Calculated properties

- Sr4CaB3N6 (Im-3m), carbon-for-nitrogen substitution, 1 out of 12: DFT-PBEsol ΔE_sub 1.65 eV
- SrHg2In2 (I4/mmm), cadmium-for-indium substitution, 1 out of 10: PET-MAD-S 1.6 (machine-learned potential) ΔE_sub 0.13 eV
- NiWO4 (P2/c), Ga substituting for W, 1 in 4: r2SCAN+rVV10 (remark: not the ground state) ΔE_sub 5.70 eV
- Sr5Bi3 (P6_3/mcm), potassium-for-strontium substitution (14-fold site), 1 out of 20: DFT-HSE06 (remark: doubtful: a missing or small moment may come from starting with too little spin, or none) ΔE_sub 0.63 eV
- strontium carbonate (Imm2), silicon-for-carbon substitution, 1 out of 8: DFT-r2SCAN ΔE_sub -1.65 eV
- Pd2AuGa2 (P4/mbm), Cu substituting for Au, 1 in 6: SevenNet-l3i5 (machine-learned potential) ΔE_sub 0.27 eV
- BSi2P (I-42d), antimony-for-phosphorus substitution, 1 out of 16: DFT-HSE06 (remark: doubtful: it includes the strain energy of another functional's geometry) ΔE_sub 1.93 eV
- beta-Ti3Au, iron-for-titanium substitution, 1 out of 24: DFT-HSE06 (remark: doubtful: the cells may be in different spin or electronic states, so their differences needn't come from the stated change) ΔE_sub -0.53 eV
- gallium(II) sulfide (R-3m), tantalum-for-gallium substitution, 1 out of 14: r2SCAN+D3(BJ)-ATM ΔE_sub 2.21 eV
- Pt9CuSn2 (P4/mmm), zinc-for-platinum substitution (site 4 of 4), 1 out of 18: DFT-PBEsol ΔE_sub -0.87 eV
- Ti2Mo3Si4 (P2_1/c), antimony-for-silicon substitution (next to 4 Mo, 1 Si and 4 Ti), 1 out of 16: DFT-r2SCAN ΔE_sub 2.01 eV
- L12 Ni3Fe, rhenium-for-nickel substitution, 1 out of 24: DFT-HSE06 (remark: doubtful: it includes the strain energy of another functional's geometry) ΔE_sub 1.90 eV
- Mg2Sn2P3As (C2), Ag substituting for Mg, 1 in 12: DFT-r2SCAN ΔE_sub 2.41 eV
- Na2AgPbCl6 (R3), Ca substituting for Na (site 1 of 2), 1 in 8: DFT-PBEsol ΔE_sub -3.35 eV
- ZrSn3S6Te2 (Cm), chlorine-for-sulfur substitution (site 2 of 4), 1 out of 12: DFT-HSE06 ΔE_sub -0.58 eV
- Ca2MnNi4Ge3 (C222), strontium-for-calcium substitution, 1 out of 6: DFT-PBEsol (remark: not the ground state) ΔE_sub 0.40 eV
- GdIrIn (P31m), platinum-for-iridium substitution (next to 6 Gd and 3 In), 1 out of 9: DFT-PBEsol ΔE_sub -0.99 eV
- TbIr3B2 (P6/mmm), sulfur-for-boron substitution, 1 out of 12: DFT-r2SCAN (remark: doubtful: it includes the strain energy of another functional's geometry) ΔE_sub 1.46 eV
- Ti4Nb2CN5 (C2/m), chlorine-for-nitrogen substitution (site 3 of 3), 1 out of 15: DFT-r2SCAN ΔE_sub 3.65 eV
- HfPt3Se5Te3 (P3m1), sulfur-for-tellurium substitution (site 2 of 3), 1 out of 9: HSE06+D3(BJ) (remark: doubtful: it includes the strain energy of another functional's geometry) ΔE_sub -1.24 eV
- ScGeSb3Te7 (P3m1), bromine-for-tellurium substitution (site 6 of 7), 1 out of 28: PET-MAD-S 1.6 (machine-learned potential) (remark: doubtful: it includes the strain energy of another functional's geometry) ΔE_sub -0.49 eV
- stannite Cu2HgSnTe4, lead-for-tin substitution, 1 out of 4: DFT (LDA) (remark: doubtful: it includes the strain energy of another functional's geometry) ΔE_sub 0.40 eV
- chalcopyrite ZnSnAs2 (I-42d), Mg substituting for Zn, 1 in 8: r2SCAN+rVV10 ΔE_sub -0.52 eV
- In5Al (Fmmm), germanium-for-aluminum substitution, 1 out of 4: PET-MAD-S 1.6 (machine-learned potential) (remark: doubtful) ΔE_sub 0.17 eV
- ordered Mg0.25Zn0.75S0.5Te0.5 (Pm), phosphorus-for-sulfur substitution (next to 1 Mg and 3 Zn), 1 out of 8: DFT-r2SCAN ΔE_sub 2.11 eV
- 4H-SnS2 (P63mc), B substituting for Sn, 1 in 8: rVV10 ΔE_sub 2.32 eV
- MnFeCo3Ni3 (Pmmm), Li substituting for Mn, 1 in 4: DFT-PBEsol ΔE_sub 0.65 eV
- Zr6CoIn2 (P-62m), scandium-for-zirconium substitution (13-fold site), 1 out of 18: DFT-PBEsol ΔE_sub -0.14 eV
- WVS3Se (P3m1), iodine-for-sulfur substitution (site 1 of 6), 1 out of 18: rVV10 ΔE_sub 1.58 eV
- Y6PdNi (Pmc2_1), titanium-for-yttrium substitution (site 2 of 4), 1 out of 24: vdW-DF2 (remark: doubtful: it includes the strain energy of another functional's geometry) ΔE_sub 1.14 eV
- delta-Sb2Te, manganese-for-antimony substitution (site 3 of 3), 1 out of 24: DFT-HSE06 (remark: doubtful: it includes the strain energy of another functional's geometry) ΔE_sub 0.71 eV
- MoAl5 (R-3c), nickel-for-aluminum substitution (next to 9 Al and 3 Mo), 1 out of 40: DFT-PBEsol (remark: doubtful) ΔE_sub -0.32 eV